Compound & Space group & Case & Theory & Remark & Result & experiment \\
\hline
YTi2Co2 & I4/mmm & - & PBEsol & - & calculated band gap 0.00 eV & - \\
AgAlGeS4 & I-4 & uniaxial strain ε = -1% along [001] & TASK & - & onset of strong absorption (10 per μm) 3.483 eV; reflectance at 589 nm 16.31 %; refractive index at 589 nm 2.355; extinction coefficient at 589 nm 0.000; refractive index at 193 nm 2.626; extinction coefficient at 193 nm 1.457 & - \\
Zr2Co2Li & Immm & -3% uniaxial strain along [010] & r2SCAN & doubtful: the average over energy may be far from the value at the Fermi level itself, and can even change the other way & density of states within about 0.2 eV of the Fermi level 0.803 states/eV per atom & - \\
CaO4Pb3 & Cmmm & - & MACE-MPA-0 (machine-learned potential) & - & volume 17.4 Å³ per atom & - \\
C3N6Y2 & R-3c & (0001) in-plane biaxial strain of +1.2% & r2SCAN & - & volume 16.5 Å³ per atom & - \\
NpSi & P21/m & +1.5% biaxial strain in the (100) plane & LDA & - & net magnetic moment 0.00 μB per atom & - \\
Mg2BiSbO6 & R-3 & - & MACE-MPA-0 (machine-learned potential) & without LO-TO splitting & highest zone-center phonon frequency 690 cm⁻¹ & - \\
Pd7Cd & Fm-3m & - & GFN1-xTB (tight binding) & - & lowest optical phonon at the zone centre (negative if imaginary) 67.68 cm⁻¹ & - \\
VNi5Cu2 & I4/mmm & -1.2% biaxial strain in the (001) plane & OFR2 & - & density of states within about 0.2 eV of the Fermi level 0.762 states/eV per atom & - \\
AlCuNi2 & P4/mmm & - & r2SCAN & - & elastic Debye temperature 508.7 K & - \\
Hf2ZrVO8 & P-42m & - & WC & - & calculated band gap 0.00 eV & - \\
xenon(IV) fluoride & I4/m & - & r2SCAN+D3(BJ) & - & formation energy -0.70 eV per atom & XeF4 (solid, P21/c): formation enthalpy -261.5 kJ/mol (298 K) \\
AsAu2KO4 & I222 & - & PBEsol & - & density 6.973 g/cm³; mean distance to the nearest neighbour 1.978 Å; lattice constant a 5.551 Å; lattice constant b 6.673 Å; lattice constant c 7.355 Å; mean distance from the Au site to its 4 nearest neighbours 2.424 Å & - \\
Ti2Si2O7 & C2/m & - & PBEsol & - & density of states within about 0.4 eV of the Fermi level 0.472 states/eV per atom; spin polarisation near the Fermi level 72.25 %; largest spin moment on one atom 0.761 μB & - \\
F10In2SnZr & C2/m & - & PBEsol & - & mean distance from the Sn site to its 6 nearest neighbours 1.994 Å & - \\
In4SbSe3 & I4/mmm & (001) in-plane biaxial strain of +1% & r2SCAN & - & density of states within about 0.2 eV of the Fermi level 0.355 states/eV per atom; energy relative to the unstrained cell 1.531 meV/atom; mean in-plane stress, positive in tension 1.003 GPa & - \\